formula & case & functional & remark & result \\
\hline
Si & (V$_{Si}$ + V$_{Si}$) complex, charge -1, spin 1/2, about Cs symmetry, nucleus: Si with 4 Si at 2.36 to 2.37 Å, 3.9 Å from the atom with the most spin, mean of 2 alike & PBEsol on HSE06 geometries & the ground state is unsure; may not be the lowest state of this charge; another electronic state than HSE06's; may be spin-contaminated; not the lowest state that a search found & Voronoi atomic spin population ρ 0.001 electrons \\
alpha-As$_{2}$Se$_{3}$ & point defect Mo$_{As}$, on the 4e site with 3 Se neighbours at a mean 2.43 Å & DFT-HSE06 & a lower state may be missing & zero-phonon line for electron capture in charge state +1 1.53 eV; relaxation energy for electron capture in charge state +1 0.39 eV; mean energy of the phonons coupled to electron capture by a center of charge +1 22 meV; lower bound on the electron–phonon coupling strength (Huang–Rhys S) for electron capture at defect charge +1 17.7; classical electron capture barrier for charge state +1 0.82 eV; photoluminescence peak energy for radiative recombination of a conduction-band electron with the defect in charge state +1 1.13 eV \\
Mn at the Σ5 (310)[001] symmetric tilt grain boundary in bcc Mo & substituting for Mo, 6.37 solute atoms per nm² & LDA + Landauer transport & the same calculation in r2SCAN missed its lab check on pure metals' clean boundaries; the functionals differ widely on the added resistance; what a magnetic solute adds depends strongly on the functional; the functionals differ on the solute's moment; may not be converged & spin-resolved specific resistance (spin up) 1.59 fΩ m²; spin-down resistance-area product 1.23 fΩ m² \\
dissociative attachment of a free electron to ReO$_{2}$(NH$_{2}$) (gas phase, products ReO(NH$_{2}$)⁻ and O) & - & CCSD(T)//ωB97X-D3(BJ) & not checked against measurements; some of this molecule's thresholds have a large triples correction; a ground state's spin is unsure & thermodynamic threshold (T = 0 K) 5.78 eV \\
the reaction Ti(HCl)NCl* → TiNCl* + HCl* on N/Ti-terminated TiN(100) & - & harmonic transition-state theory on rev-vdW-DF2 & this method missed its lab check on barriers; freeing the products takes more than this barrier; a reactant or product has no intact minimum & log10 of the forward rate coefficient in s⁻¹ at 200 °C 10.4; log10 of the forward rate coefficient in s⁻¹ at 300 °C 10.8; log10 of the forward rate coefficient in s⁻¹ at 400 °C 11.0 \\
gaseous CH2NMe2 & name: dimethylaminomethyl radical & binary-encounter-Bethe (BEB) theory on Hartree-Fock orbitals with an ωB97M-V threshold & - & maximum total ionisation cross section by electron impact 10.5 Å² \\
gaseous WF3 & name: tungsten trifluoride & r²SCAN-D4//ωB97X-D3(BJ) & not checked against measurements; includes a large, rough spin-orbit shift; a ground state's spin is unsure & adiabatic ionisation potential (AIP) 8.28 eV \\
amorphous multicomponent oxide with In, Ga and Zn cations in a mole ratio of 1:1:4 & O atom (bonded to 1 In and 3 Zn; 4.00 Å from the defect) at an O vacancy holding two H (charge +2; as one H on metal and a hydroxyl; the missing O was bonded to 2 Ga and 1 Zn; nearest metals Ga at 1.8 Å, Zn at 1.9 Å, Ga at 2.0 Å, Ga at 3.2 Å and Ga at 3.4 Å) & LAK on r²SCAN geometries & such values missed their lab check; a learned potential made the glass & ¹⁷O quadrupole coupling constant (C_Q) 1.71 MHz \\